Calculated properties

We ran DD-PBE0 on HSE06 geometries on the Sc<sub>Hf</sub>-Ta<sub>Hf</sub> associate in m-HfO<sub>2</sub> (charge -1, spin 1/2, about C1 symmetry, nucleus: Hf with 7 O at 2.05 to 2.25 Å, 3.44 Å from the atom with the most spin) and found that its Voronoi spin population of the atom is 0.009 electrons.